Rb2GeSi3O9 in P63/m, at 300 K
functional: DFT-r2SCAN
phonon frequency below which 50% of the heat is carried: 66 cm^-1
phonon frequency below which 90% of the heat is carried: 309 cm^-1